Simulation summary

- α-cristobalite SiO2(101) with 4.9 single Si-OH groups per nm², reaction O-Y(MeCp)2* + O3 → O-Y(MeCp)(MeCpO3)* (oxidant's insertion; following O-H* + Y(MeCp)3 → O-Y(MeCp)2* + MeCpH; the grafted Y is bonded to one O and one OH of the surface), 1.63 nm² cell: r2SCAN+rVV10 TS bond distance C-O, shorter of the two bonds formed in the reaction 1.81 Å, distance between C and O at the transition state, the longer of two bonds the reaction forms 2.69 Å, lower bound on the magnitude of the imaginary frequency at the transition state 224 cm^-1